{"formula": "monoclinic Rh8Ir7CoTi8", "sg": "P2", "xc": "r2SCAN", "formation energy from the elements [eV atom⁻¹]": -0.72}
{"formula": "monoclinic Zn2SnMgO4", "sg": "Cm", "xc": "HSE06", "computed band gap E_g [eV]": 2.33}
{"formula": "tetragonal AlGa2LaMg", "sg": "I-4m2", "case": "neutral Vac_Ga center, 25-atom cell, from the pure elements", "xc": "PBEsol", "formation enthalpy [eV]": 0.99}
{"formula": "orthorhombic Ni3V", "sg": "Pmmn", "case": "(001) face, 8.7 Å film", "xc": "HSE06", "computed band gap E_g [eV]": 0.00}
{"formula": "Rh5Co", "sg": "P-3m1", "xc": "r2SCAN", "net magnetic moment μ [μ_B/atom]": 0.48}
{"formula": "Cd4SSe3", "sg": "Pmn21", "case": "Sb substituting for Se (site 1 of 2), 1 in 12", "xc": "r2SCAN", "lattice parameter along the a axis [Å]": 8.667, "b lattice parameter [Å]": 7.380, "lattice parameter c [Å]": 7.077, "average distance from the dopant site to its 4 nearest neighbors [Å]": 2.790, "ΔV_atom/V_atom [%]": 1.217}
{"formula": "monoclinic Zr6C5O", "sg": "C2/m", "case": "(010) face, 4.9 Å film", "xc": "r2SCAN", "average nearest-neighbor distance [Å]": 2.279, "slab thickness between the outermost nuclei [Å]": 3.193, "closest atom–atom distance [Å]": 2.253}
{"formula": "trigonal SnPbK2As2", "sg": "P3m1", "case": "(11-20) face, 6.3 Å film", "xc": "HSE06", "average nearest-neighbor distance [Å]": 2.851, "slab thickness between the outermost nuclei [Å]": 5.339, "closest atom–atom distance [Å]": 2.555}
{"formula": "tetragonal AlCoIrHf", "sg": "I-4m2", "xc": "r2SCAN+rVV10", "computed band gap E_g [eV]": 0.00}
{"formula": "tetragonal AlRu2Sc3", "sg": "P4/mmm", "case": "(110) face, 9.1 Å film", "xc": "PBEsol", "remark": "doubtful", "average DOS within approximately ±0.2 eV of the Fermi level [states/eV per atom]": 0.749}
{"formula": "Sr3CuPtO6", "sg": "C2/c", "case": "Cr substituting for Pt, 1 in 4", "xc": "PBEsol+DMFT", "remark": "not the ground state", "largest long-lived d-shell local moment in the paramagnetic state [Bohr magnetons]": 2.805, "maximum instantaneous local moment of a d shell [Bohr magnetons]": 3.020}
{"formula": "Ta4CoSi", "sg": "I422", "case": "neutral Ta-on-Si antisite, 24-atom cell, from the pure elements", "xc": "PET-OMat-S (machine-learned potential)", "formation enthalpy [eV]": 3.73}
{"formula": "thortveitite-type In2Si2O7", "xc": "HSE06", "computed band gap E_g [eV]": 4.71}
{"formula": "Sr2FeTaO6", "sg": "P21/c", "case": "(010) surface, 8.4 Å film", "xc": "PBEsol", "remark": "not the ground state", "net magnetic moment μ [μ_B/atom]": 0.48}
{"formula": "TlMo2O2Cl7", "sg": "P-1", "xc": "HSE06", "remark": "doubtful", "computed max. energy gap near E_F [eV]": 2.470}
{"formula": "tetragonal Ag4Au4Pd", "sg": "I4/mmm", "case": "(110) face, 12.2 Å film", "xc": "PBEsol", "E_surf [J m-2]": 1.20}
{"formula": "trigonal Zn3CdSe2Te2", "sg": "P3m1", "case": "Sb_Te center (next to 3 Cd and 1 Zn), 12.5% Sb", "xc": "r2SCAN", "lattice parameter along the a axis [Å]": 4.199, "lattice parameter c [Å]": 14.15, "average distance from the dopant site to its 4 nearest neighbors [Å]": 2.691, "ΔV_atom/V_atom [%]": -0.494}
{"formula": "RuPt", "sg": "P-6m2", "case": "(11-20) surface, 8.2 Å film", "xc": "LDA", "average DOS within approximately ±0.2 eV of the Fermi level [states/eV per atom]": 1.460}
{"formula": "tetragonal Ga2YLa", "sg": "P4/mmm", "case": "neutral Vac_La center, 32-atom cell", "xc": "SOGGA11", "average DOS within approximately ±0.4 eV of the Fermi level [states/eV per atom]": 0.593}
{"formula": "zinc-blende BP", "case": "Pt_B center, 1 in 27", "xc": "TPSS", "computed E_LUMO − E_HOMO [eV]": 0.000}
{"formula": "Fe4Pt5Ni4", "sg": "I4/m", "case": "(101) surface, 10.3 Å film", "xc": "PBEsol", "E_surf [J m-2]": 2.61}
{"formula": "HfTiFeIr", "sg": "F-43m", "case": "(110) surface, 8.8 Å film", "xc": "PBEsol", "average nearest-neighbor distance [Å]": 2.555, "slab thickness between the outermost nuclei [Å]": 6.871, "closest atom–atom distance [Å]": 2.380}
{"formula": "tetragonal ZnAs2", "sg": "P43212", "case": "(001) face, 9.7 Å film", "xc": "HSE06", "conduction band minimum below the vacuum level [eV]": 3.32}
{"formula": "SrRhSn", "sg": "P4/nmm", "xc": "LAK", "average DOS within approximately ±0.4 eV of the Fermi level [states/eV per atom]": 0.677}